When LiTa2NbO8 [Cm] is calculated with r2SCAN+D3(BJ)-ATM (remark: doubtful), the conduction-band effective mass is 2.88 m₀.